DFT results

Task: estimate the LAK on r²SCAN geometries result for Be-doped 4H-SiC (P6₃mc, 1.56% of C sites substituted, 7.6×10²⁰ cm⁻³) (periodic array of neutral dopants, site beside 4 Si (quasi-cubic), at the undoped r2SCAN lattice, site symmetry 3m, no spin-orbit coupling) (remark: not checked against measurements; another form is close in energy, and other methods may prefer it; the valence band edge is ill-defined).
Answer: theoretical mean energy of the lowest minority-spin Be p level in the gap (above the valence band edge) 0.84 eV, theoretical bottom of the lowest minority-spin Be p level in the gap (above the valence band edge) 0.73 eV, theoretical top of the lowest minority-spin Be p level in the gap (above the valence band edge) 0.93 eV, filling of the lowest minority-spin Be p level in the gap 100 % and share on Be of the lowest minority-spin Be p level in the gap 28 %